Simulation summary

Q: What does r2SCAN+rVV10 give for the 180° ferroelectric domain wall parallel to (110) in the polar orthorhombic (Pca2_1) phase of Zr<sub>0.75</sub>Hf<sub>0.25</sub>O<sub>2</sub> (a twin that exchanges a and b, by the operation (b,-a,-c), cations ordered with one Hf in each 12-atom cell)?
A: The mean bond length of Zr (inside a domain) is 2.160 Å, the mean bond length of Hf (inside a domain) is 2.144 Å, the mean bond length of Zr (at the wall) is 2.177 Å, the mean bond length of Hf (at the wall) is 2.168 Å, the mean bond length of Hf (at the moving wall's transition state) is 2.200 Å and the mean bond length of Zr (at the moving wall's transition state) is 2.198 Å.

Q: What does r2SCAN+rVV10 give for the 180° domain wall on (010) in polar orthorhombic (Pca21) ZrO2 (with the tetragonal pattern reversed and the polar layers shifted by half a cell, at +2% biaxial strain across the polar axis)?
A: The mean bond length of Zr (inside a domain) is 2.181 Å, the mean bond length of Zr (at the wall) is 2.182 Å and the mean bond length of Zr (at the moving wall's transition state) is 2.182 Å.

Q: What does r2SCAN+rVV10 give for the 180° ferroelectric domain wall parallel to (010) in the polar orthorhombic (Pca2_1) phase of Hf<sub>0.250</sub>Zr<sub>0.750</sub>O<sub>2</sub> (tetragonal pattern flipped at the wall, polar layers unshifted, local structure as in the Pbca phase, one random solid-solution snapshot, N = 168 sites)?
A: The mean bond length of Zr (inside a domain) is 2.159 Å, the mean bond length of Hf (inside a domain) is 2.146 Å, the mean bond length of Zr (at the wall) is 2.157 Å and the mean bond length of Hf (at the wall) is 2.144 Å.

Task: estimate the r2SCAN+rVV10 result for a (001) superlattice of anatase TiO2 and ZrO2 (1 and 1 cation planes in turn, stress-free, space group C2) (remark: not checked against measurements).
Answer: mean bond length of Zr 2.068 Å, shortest bond of Zr 2.034 Å, effective coordination number of Zr 5.8, largest displacement of Zr from its ideal site 0.03 Å, mean bond length of Ti 1.952 Å and shortest bond of Ti 1.872 Å